CCHC(CHC)CHC adsorbed on Ni(111) / rev-vdW-DF2 / shortest bond from adsorbate C to surface Ni 1.83 Å / longest C-C bond length within the adsorbate 1.47 Å